DFT results

| crystal | symmetry | system | functional | remark | result |
|---|---|---|---|---|---|
| C26H26S2 | P-1 | external pressure of 3 GPa | r2SCAN+rVV10 | doubtful | hole mass (harmonic mean over directions) 1.236 m_e |
| Cs1 H1 P1 | C2/m | - | DFT-r2SCAN | - | hole mass (harmonic mean over directions) 0.620 m_e; shear modulus (Hill average) 6.06 GPa; Young's modulus (Hill average) 15.51 GPa; Poisson's ratio (Hill average) 0.280; longitudinal speed of sound in a polycrystal 2.452 km/s |
| C6H10Cl4N4Pd | P-1 | - | optB88-vdW | doubtful | hole mass (harmonic mean over directions) 4.978 m_e |
| Al2 In3 P5 | R3m | (11-20) in-plane biaxial strain of -3% | optPBE-vdW | - | hole mass (harmonic mean over directions) 0.266 m_e |
| CdI2-type HfSe2 | - | uniaxial strain ∥ [0001]: +3%, transverse dimensions constant | optB88-vdW | - | hole mass (harmonic mean over directions) 0.259 m_e; energy relative to the unstrained cell 2.862 meV/atom; uniaxial stress, positive in tension 1.090 GPa |
| Mg4 S3 Sn2 Te3 | P3m1 | - | DFT-r2SCAN | doubtful: the gap is so narrow that the bands may be inverted | hole mass (harmonic mean over directions) 0.507 m_e |
| Pb5 Se6 Zn1 | C2/m | - | DFT-PBEsol | doubtful | hole mass (harmonic mean over directions) 0.234 m_e |
| Ba1 Cd2 Cs2 S4 | C2/m | - | DFT-HSE06 | doubtful | hole mass (harmonic mean over directions) 1.196 m_e |
| C4H10Te | P1 | - | optB88-vdW | - | hole mass (harmonic mean over directions) 3.718 m_e |
| Bi1 Rb1 S2 | R3m | - | TM | doubtful | hole mass (harmonic mean over directions) 1.801 m_e |
| AuNa2AsS4 | Pmn21 | - | TASK | - | hole mass (harmonic mean over directions) 1.157 m_e |
| Ag1 Al1 Si1 Te4 | I-4 | +0.8% uniaxial deformation along [001] | DFT-PBEsol | - | hole mass (harmonic mean over directions) 0.245 m_e; energy relative to the unstrained cell 0.180 meV/atom; uniaxial stress, positive in tension 0.252 GPa |